Calculated properties

1. ordered Al₁.₅Ga₀.₅O₃ (Cm), Ge dopant on a Ga site, on 1 of 4 sublattice sites: GGA-PBE lattice parameter a 12.16 Å, lattice parameter b 2.993 Å, cell length c 5.737 Å, average nearest-neighbor distance at the 6-coordinate dopant site 2.098 Å, per-atom volume change ΔV/V_0 1.268 %
2. ordered Hf₀.₅Zr₀.₅O₂ (C2/m): GGA-PBE bulk modulus B 176 GPa
3. ordered InP₀.₅Sb₀.₅ (P3m1), (112̄0) surface plane, 6.7-Å-thick slab: GGA-PBE EA 4.3 eV
4. GeSi₂C₂Sn (P3m1), neutral C vacancy (next to 4 Si), periodic cell with 24 atoms: AM05 average DOS within approximately ±0.4 eV of the Fermi level 0.190 states/eV per atom
5. titanium disilicide (C2/c), Al dopant on a Si site (12-fold site), on 1 of 20 sublattice sites: PET-OMAD-S (machine-learned potential) substitution energy E_sub 0.3 eV
6. cubic spinel germanium nitride, neutral Ge vacancy (6-fold site), periodic cell with 28 atoms: GGA-PBE (remark: doubtful: the moment doesn't fit the electron count, so bands are partly filled on this k-mesh) theoretical largest gap near E_F 1.043 eV, theoretical energy separation between the highest filled and lowest empty states 0.000 eV
7. SnPb₂GeSi₈ (Cm): GGA-PBE heat of formation 0.3 eV/atom
8. In₂GaAlN₄ (I4̄): GGA-PBEsol theoretical largest gap near E_F 0.950 eV, theoretical energy separation between the highest filled and lowest empty states 0.950 eV
9. zirconium tetraiodide (P2/c): PBE+D3(BJ) mass per unit volume 4.996 g/cc, ⟨d_NN⟩ 2.779 Å, lattice parameter a 7.166 Å, lattice parameter b 8.350 Å, cell length c 7.012 Å, lattice parameter β (conventional cell) 108.4 deg; vs experiment: density = 4.793 g/cm³ (monoclinic)
10. ordered TaAs₀.₅P₀.₅ (Imm2), (1 0 0) surface plane, 10.1-Å-thick slab: GGA-PBE electron work function 4.7 eV
11. MgCePd (P6̄2m), Cu dopant on a Pd site (9-fold site), on 1 of 9 sublattice sites: SevenNet-l3i5 (machine-learned potential) substitution energy E_sub 1.3 eV
12. MgCu2-type SrAl₂, Ba dopant on a Sr site, Ba doping level: 25%: PW91 average DOS within approximately ±0.4 eV of the Fermi level 0.516 states/eV per atom